Simulation summary

* gaseous 2-C4F6⁻, doublet, anion of: hexafluoro-2-butyne: ωB97X-D3(BJ) Hirshfeld charge on each F atom -0.13 e, least positive Hirshfeld charge on one C atom -0.29 e, most positive Hirshfeld charge on one C atom 0.17 e, Hirshfeld spin population on each F atom 0.00, lowest Hirshfeld spin population on one C atom 0.08, highest Hirshfeld spin population on one C atom 0.39